Computed values

Crystal & Case & Theory & Remark & Adsorption energy E$_{ads}$ of the reactant (negative = exothermic) [eV] & E(separated products) − E(separated reactants) [eV] & Reaction energy from separated reactants to separated products at the most favorable site found [eV] & ΔE (separated reactants → adsorbed products, before desorption) [eV] & ΔE$_{des}$ (gaseous product) [eV] \\
\hline
OH-terminated α-cristobalite SiO$_2$(101) with 4.9 OH nm⁻² as single silanols & reaction Zr-O-H* + Ti(OMe)4 → Zr-O-Ti(OMe)3* + MeOH (next cycle's ligand exchange; following O-H* + ZrCl4 → O-ZrCl3* + HCl and then O-ZrCl3* + H2O → O-ZrCl2(OH)* + HCl and then O-ZrCl2(OH)* + H2O → O-ZrCl(OH)2* + HCl and then O-ZrCl(OH)2* + H2O → O-Zr(OH)3* + HCl; the grafted Zr is bonded to one O and one OH of the surface), cell area 1.63 nm² & HSE06-D3(BJ)//r²SCAN+rVV10 & not checked against measurements & -1.97 & -0.84 & -0.90 & -1.97 & 1.14 \\